Crystal	Symmetry	Theory	Largest local spin magnetic moment μ_spin [μB]
H2MnOCl2	Pnma	PBEsol	4.206